Calculated properties

Within optB88-vdW, a (100) film of Nb8V2Mo (about 8 Å thick (on the ordered crystal's own axes), with Ta for the outermost V) is found to have a computed VBM–CBM gap of 0.00 eV.
Within HSE06 hybrid DFT, the (110) facet of Mo$_2$WTa$_3$ (P4/mmm) (4.5 Å thick) is found to have a computed VBM–CBM gap of 0.00 eV.
The (110) facet of GaInNAs (Pmc2$_1$) (16.4 Å thick) was studied in HSE06 hybrid DFT, where its computed VBM–CBM gap equals 0.93 eV.
The (10$\bar{1}$0) facet of Co$_3$RuLa$_2$ (P6$_3$/mmc) (4.4 Å thick) was studied in DFT (PBEsol), where its computed VBM–CBM gap equals 0.00 eV.
Within WC, Sb$_3$Te$_4$ (Cmmm) is found to have a computed VBM–CBM gap of 0.00 eV.
The (110) facet of CaLi$_2$Br$_4$ (C2/m) (8.1 Å thick) was studied in HSE06 hybrid DFT, where its computed VBM–CBM gap equals 5.64 eV.
Sn$_2$AuPd$_3$Sb$_6$ (R$\bar{3}$) was studied in HSE06 hybrid DFT, where its computed VBM–CBM gap equals 0.00 eV.
The (100) facet of CuRu$_2$O$_6$ (P4$_2$/mnm) (6.7 Å thick) was studied in vdW-DF, where its computed VBM–CBM gap equals 0.00 eV.